Calculated properties

## zinc-blende SiGe, Sn_Ge–H_i pair, an ordered alloy, charge -1, C3v symmetry, local vibrational mode: the 3rd highest of 4, mostly of atoms other than the defect's H, degenerate
DFT-r2SCAN results
remark: the cell may be too small
mode KE fraction on one Si (1.61 Å from defect H): 0.57
modal KE fraction (nearby Ge, higher value of 2): 0.09
fractional contribution of a nearby germanium atom to the kinetic energy of the mode (lesser of 2 such contributions): 0.07

## diamond cubic Si (Fd-3m, cubic), C_i–H_i pair, charge 0, C1 symmetry, local vibrational mode: the highest of 7, mainly a stretch of C-H
DFT-r2SCAN results
mode kinetic energy fraction on the defect H: 0.93
mode kinetic energy fraction on the defect C: 0.07
vibration angle of the defect's H atom from a ⟨110⟩ direction: 3 °

## wurtzite GaN (P63mc, hexagonal), O_N, charge +1, C3v symmetry, local vibrational mode: the highest of 2, 2-fold degenerate, in a phonon gap
DFT-r2SCAN results
mode kinetic energy fraction on the defect O: 0.86

## monoclinic Ga2O3, H_i–O_i pair, charge -1, C1 but nearly Cs symmetry, local vibrational mode: the 3rd highest of 5, a bend or wag of H across its bond to O
DFT-r2SCAN results
mode kinetic energy fraction on the defect H: 0.95
mode kinetic energy fraction on the defect O: 0.03

## zincite (ZnO), V_O–H_i pair, charge +1, C3v symmetry, local vibrational mode: the 2nd highest of 2
DFT-r2SCAN results
remark: the H fills the vacancy
mode kinetic energy fraction on the defect H: 0.90
vibration angle of the defect's H atom with respect to the c-axis: 0 °

## monoclinic HfO2 (P21/c, monoclinic), Zr_Hf–H_i pair, charge +1, C1 symmetry, local vibrational mode: the highest of 2, mainly a stretch of O-H
DFT-r2SCAN results
mode kinetic energy fraction on the defect H: 0.94
fractional contribution to the kinetic energy of the mode from one oxygen atom located 0.98 Å from the defect hydrogen: 0.06

## alpha-Al2O3 (R-3c, rhombohedral), C_Al–H_i pair, charge 0, C3 symmetry, local vibrational mode: the 2nd highest of 4, a bend or wag of H across its bond to C, 2-fold degenerate
DFT-r2SCAN results
mode kinetic energy fraction on the defect H: 0.92
fractional contribution to the kinetic energy of the mode from one oxygen atom located 1.44 Å from the defect carbon: 0.02
fraction of the mode's kinetic energy on an O atom 1.45 Å from the defect's C (larger fraction of 2 such atoms): 0.02
fraction of the mode's kinetic energy on an O atom 1.45 Å from the defect's C (smaller fraction of 2 such atoms): 0.02

## 4H-SiC, B_Si–C_Si pair, 4H polytype, charge +1, C1 symmetry, local vibrational mode: the 4th highest of 5 found about its light atoms, mostly of atoms other than the defect's C and B, in a phonon gap
DFT-r2SCAN results
remark: the structure may be metastable in r2SCAN; the structure changed as it relaxed; further local modes may be missing
mode KE fraction on one C (1.64 Å from defect B): 0.33
squared amplitude of the normalised mass-weighted eigenvector on a C atom 1.63 Å from the defect B, larger of 2 such values: 0.21
mode kinetic energy fraction on the defect B: 0.07
fraction of the mode's kinetic energy on a C atom 1.63 Å from the defect's B atom (smaller fraction of 2 such atoms): 0.04

## alpha-quartz SiO2 (P3221), C on Si's site next to interstitial Na, charge +1, C1 symmetry, local vibrational mode: the 4th highest of 5, in a phonon gap
DFT-r2SCAN results
mode kinetic energy fraction on the defect C: 0.30
fractional contribution to the kinetic energy of the mode from one oxygen atom located 1.37 Å from the defect carbon: 0.17
fractional contribution to the kinetic energy of the mode from one oxygen atom located 1.42 Å from the defect carbon: 0.16
fractional contribution to the mode kinetic energy from an O atom in the neighbourhood of the defect: 0.08
fractional contribution to the mode kinetic energy from a Si atom in the neighbourhood of the defect: 0.06
fractional contribution to the kinetic energy of the mode from one oxygen atom located 1.41 Å from the defect carbon: 0.04

## β-Si3N4 (P63/m), C on Si's site next to Ti on Si's site, charge -2, C1 symmetry, local vibrational mode: the highest of 2 found about its light atoms, mainly a stretch of N-C
DFT-r2SCAN results
remark: the ground state's spin is unsure; the defect has a further local mode, which wasn't calculated; further local modes may be missing
fractional contribution to the kinetic energy of the mode from one nitrogen atom located 1.41 Å from the defect carbon: 0.61
mode kinetic energy fraction on the defect C: 0.25
fractional contribution to the mode kinetic energy from a Si atom in the neighbourhood of the defect: 0.03
vibration angle of the defect's C atom with respect to the c-axis: 58 °

## C (Fd-3m, cubic), N_i, charge +1, C2 but nearly C2v symmetry, local vibrational mode: the 3rd highest of 3
DFT-r2SCAN results
mode kinetic energy fraction on the defect N: 0.43
mode KE fraction on one C (1.39 Å from defect N): 0.29
mode KE fraction on one C (1.40 Å from defect N): 0.15
vibration angle of the defect's N atom from a ⟨110⟩ direction: 4 °

## zinc-blende InP (F-43m), N on P's site next to O on P's site, charge 0, Cs symmetry, local vibrational mode: the 4th highest of 6
DFT-r2SCAN results
mode kinetic energy fraction on the defect O: 0.86
mode kinetic energy fraction on the defect N: 0.06
fractional contribution to the kinetic energy of the mode from one indium atom located 2.20 Å from the defect oxygen: 0.02
vibration angle of the defect's O atom from a ⟨111⟩ direction: 19 °

## 2H-MoS2 (P63/mmc), N on S's site next to Ta on Mo's site, 2H polytype, at the measured lattice, charge 0, Cs symmetry, local vibrational mode: the highest of 4, mainly a stretch of Ta-N
DFT-r2SCAN results
mode kinetic energy fraction on the defect N: 0.93
mode KE fraction on one Ta (2.01 Å from defect N): 0.03
vibration angle of the defect's N atom with respect to the c-axis: 61 °

## bixbyite In2O3 (Ia-3, cubic), N_O–V_In pair, charge +4, C1 symmetry, local vibrational mode: the 5th highest of 6 found about its light atoms, mostly of atoms other than the defect's N
DFT-r2SCAN results
remark: further local modes may be missing
fractional contribution to the kinetic energy of the mode from one oxygen atom located 1.30 Å from the defect nitrogen: 0.48
fractional contribution to the kinetic energy of the mode from one oxygen atom located 1.23 Å from the defect nitrogen: 0.24
fractional contribution to the kinetic energy of the mode from one oxygen atom located 1.24 Å from the defect nitrogen: 0.20
mode kinetic energy fraction on the defect N: 0.08

## ZnGaInO4 (P2/m, monoclinic), N_O, Ga and Zn ordered in rows, charge -1, Cs symmetry, local vibrational mode: the 2nd highest of 2
DFT-r2SCAN results
remark: may lie within the host's longitudinal optical band
mode kinetic energy fraction on the defect N: 0.31
modal KE fraction (nearby O, higher value of 2): 0.18
fractional contribution of a nearby oxygen atom to the kinetic energy of the mode (lesser of 2 such contributions): 0.17

## Ge-I, Ga_Ge–P_Ge pair, at the measured lattice, charge 0, C3v symmetry, local vibrational mode: the highest of 2, 2-fold degenerate
DFT-r2SCAN results
mode kinetic energy fraction on the defect P: 0.78
squared amplitude of the normalized mass-weighted eigenvector on a Ge atom 2.41 Å from the defect P, largest of 3 such values: 0.06
fraction of the mode's kinetic energy on a Ge atom 2.41 Å from the defect's P atom (2nd largest fraction among 3 such atoms): 0.06
fraction of the mode's kinetic energy on a Ge atom 2.41 Å from the defect's P atom (3rd largest fraction among 3 such atoms): 0.06